Simulation summary

Li3LaN2 (lithium lanthanum nitride) in #26 / r²SCAN / formation energy from the elements: -0.82 eV atom⁻¹
Sr3Nb7O14 in P-6, no spin / r²SCAN / formation energy from the elements: -2.86 eV atom⁻¹
Ba4Zr3TeO12 in Im-3m / r²SCAN / formation energy from the elements: -3.14 eV atom⁻¹
CuTaO3 (copper tantalum oxide) in #167 / HSE / formation energy from the elements: -2.13 eV atom⁻¹
KInO2 (potassium indium oxide) in #166 / r2SCAN+rVV10 / formation energy from the elements: -1.88 eV atom⁻¹
Rb2MgSnS4 (rubidium magnesium tin sulfide) in #121 / r2SCAN+rVV10 / formation energy from the elements: -1.25 eV atom⁻¹
B3S4F in #152 / r²SCAN / formation energy from the elements: -0.89 eV atom⁻¹
Na2InGaGe4N8 in P-4 / r2SCAN+rVV10 / formation energy from the elements: -0.31 eV atom⁻¹
CsGeSe2 in #12 / r2SCAN+rVV10 / formation energy from the elements: -0.84 eV atom⁻¹
Ba5In3HfTa3O18 in #156 / r²SCAN / formation energy from the elements: -2.94 eV atom⁻¹
Lu-Pt-Al compound LuPtAl in #62 / r²SCAN / formation energy from the elements: -1.25 eV atom⁻¹
(AsF5)15(PF5) in P-6m2 / rev-vdW-DF2 / formation energy from the elements: -2.11 eV atom⁻¹
Cs2TeCl2F4 in P-1 / r²SCAN / formation energy from the elements: -2.29 eV atom⁻¹
RbYO2 (rubidium yttrium oxide) in #166 / r²SCAN / formation energy from the elements: -2.96 eV atom⁻¹
MgSbTe3 in #160 / r²SCAN / formation energy from the elements: -0.34 eV atom⁻¹
Ni-Cu-Zn-Ga compound NiCuZnGa in #216 / r²SCAN / formation energy from the elements: -0.21 eV atom⁻¹